Simulation summary

Compound, System, Theory, Remark, Surface stress along the cell's 5.01 Å edge (positive if tensile) [N/m], Surface stress perpendicular to the cell's 5.01 Å edge (positive if tensile) [N/m], Magnitude of the shear surface stress along the cell's 5.01 Å edge [N/m]
"freestanding HfO2 membrane with (101) faces and 8 cation layers, derived from the polar oIII polymorph (Pca2_1)", "polar axis c, with 1 × (F⁻ added on the positive face and H⁺ added on the negative face) per 36 Å² cell", r2SCAN+rVV10, not checked against measurements, 0.67, 5.64, 1.47